Computed values

L12 TiPd3 (Pm-3m), Li substituting for Pd, 1 in 24 by GGA-PBEsol → substitution energy 1.08 eV
scandium copper indium oxide (ScCu$_{4}$In$_{3}$O$_{8}$) (P2/m, monoclinic), P-on-O substitution ($\mathrm{P_{O}}$) (site 2 of 4), 1 in every 16 substituted by r²SCAN → substitution energy 5.04 eV